Simulation summary

formula	space group	method	result
LiLaC₂O₆	C2/c	r²SCAN	mean Bader charge on lithium atoms 0.90 e; mean Bader charge on lanthanum atoms 2.33 e; mean Bader charge on carbon atoms 2.39 e; mean Bader charge on oxygen atoms -1.33 e
AlZnAuCu₂	P2₁/m	r²SCAN	mean Bader charge on copper atoms -0.22 e; mean Bader charge on gold atoms -1.63 e; mean Bader charge on zinc atoms 0.32 e; mean Bader charge on aluminum atoms 1.75 e
Tc₄U₂La₃	C2/m	r²SCAN	mean Bader charge on lanthanum atoms 1.18 e; mean Bader charge on uranium atoms 0.25 e; mean Bader charge on technetium atoms -1.01 e
Cu₂CrTi₃P₆O₂₄	P1	r²SCAN+U	mean Bader charge on copper atoms 1.11 e; mean Bader charge on chromium atoms 2.03 e; mean Bader charge on titanium atoms 2.50 e; mean Bader charge on phosphorus atoms 3.91 e; mean Bader charge on oxygen atoms -1.47 e
Ga₂Ra₃Ge₄O₁₄	P321	r²SCAN	mean Bader charge on radium atoms 1.68 e; mean Bader charge on gallium atoms 1.90 e; mean Bader charge on germanium atoms 2.50 e; mean Bader charge on oxygen atoms -1.34 e
Ir₅RuFe₄	P4/mmm	r²SCAN	mean Bader charge on iron atoms 0.74 e; mean Bader charge on ruthenium atoms 0.30 e; mean Bader charge on iridium atoms -0.65 e
SnNb₄GeB₂	P6̄m2	r²SCAN	mean Bader charge on niobium atoms 1.18 e; mean Bader charge on tin atoms -0.64 e; mean Bader charge on germanium atoms -0.88 e; mean Bader charge on boron atoms -1.60 e
AlGa₁₇Zn₁₁	Cm	r²SCAN	mean Bader charge on zinc atoms -0.01 e; mean Bader charge on gallium atoms -0.04 e; mean Bader charge on aluminum atoms 0.91 e
NbTi₂Sc	P4/mmm	r²SCAN	mean Bader charge on scandium atoms 1.10 e; mean Bader charge on titanium atoms 0.08 e; mean Bader charge on niobium atoms -1.26 e
TaCrIr2	P4/mmm	r²SCAN	mean Bader charge on tantalum atoms 1.56 e; mean Bader charge on chromium atoms 0.90 e; mean Bader charge on iridium atoms -1.23 e
Zr4Pt2O	I4/mmm	r²SCAN	mean Bader charge on zirconium atoms 1.66 e; mean Bader charge on platinum atoms -2.58 e; mean Bader charge on oxygen atoms -1.49 e
RuCl₂F₅	P1̄	r²SCAN+rVV10	mean Bader charge on ruthenium atoms 2.44 e; mean Bader charge on chlorine atoms 0.11 e; mean Bader charge on fluorine atoms -0.53 e